| Crystal | Symmetry | Functional | Remark | Result |
|---|---|---|---|---|
| As2Cd2Sr | P-3m1, trigonal | r2SCAN+rVV10 | without LO-TO splitting | highest-frequency Γ mode without LO–TO splitting 170 cm⁻¹ |
| LaMg2Sn2 | I4/mmm, tetragonal | r2SCAN | - | magnetic moment 0.00 μ_B/atom |
| CeO4Se2Th2 | I4mm, tetragonal | r2SCAN | - | pressure coefficient of the highest zone-center phonon frequency 3.41 cm⁻¹ per GPa; Grüneisen constant of the highest-wavenumber vibration at the Brillouin zone centre 0.75; pressure coefficient of the highest-frequency Raman mode 3.41 cm⁻¹ per GPa; min. mode Gruneisen parameter at Γ (wavenumbers over 50 cm⁻¹) 0.75; bulk modulus under hydrostatic pressure 127 GPa; frequency of the highest optical mode at q = 0 neglecting LO–TO splitting 575 cm⁻¹ |
| Al4Ca | I4/mmm, tetragonal | isotropic Eliashberg theory in PBEsol | - | isotropic Eliashberg Tc 0.5 K |
| BiO3Sb | Cc, monoclinic | r2SCAN+rVV10 | - | average volume per atom 16.6 Å³/atom |
| C4CsTl | Immm, orthorhombic | r2SCAN+rVV10 | - | magnetic moment 0.00 μ_B/atom |
| C4Lu2OsSc | Immm, orthorhombic | BEEF-vdW | - | E_form -0.33 eV atom⁻¹ |
| B6NaTaW | P-6m2, hexagonal | r2SCAN | - | E_form -0.30 eV atom⁻¹ |
| AsBiO3 | P21/m, monoclinic | r2SCAN | - | magnetic moment 0.00 μ_B/atom |
| Ga12PtY4 | Im-3m, cubic | r2SCAN | - | D_calc 7.31 g/cm³; energy above the convex hull of competing phases 0 meV/atom; cohesion energy 3.98 eV atom⁻¹; DOS at EF 0.19 per eV per atom |
| LuAgCd2Te4 | I-42m | r2SCAN+rVV10 | - | magnetic moment 0.00 μ_B/atom |
| BaYCuS3 | Cmcm | HSE06 | - | calculated direct gap Eg^dir 2.37 eV |
| Br6Na3Sc | C2, monoclinic | r2SCAN | - | r2SCAN-calculated ε_inf 3.05 |
| Li2GeI4 | P-3m1 | r2SCAN | - | E_form -0.90 eV atom⁻¹ |
| CaCl6K2Sn | Fm-3m, cubic | r2SCAN+rVV10 | - | D_calc 2.34 g/cm³; energy above the convex hull of competing phases 108 meV/atom; cohesion energy 3.58 eV atom⁻¹ |
| C2CdNa2O6 | R-3, rhombohedral | HSE06+D3 | - | calculated direct gap Eg^dir 5.90 eV; D_calc 3.72 g/cm³; energy above the convex hull of competing phases 11 meV/atom |